DFT (r2SCAN) gives BiLa₂As (P4/mmm, no. 123) a D_calc of 6.984 g cm⁻³, an average nearest-neighbor distance of 3.219 Å, a lattice parameter along the a axis of 4.553 Å, a cell length c of 6.444 Å and a mean Bi-site bond distance (CN = 6) of 3.220 Å.
PET-OMAD-S (machine-learned potential) gives Cu3AgZn2Si2Se8 (C2) a B0 of 68 GPa.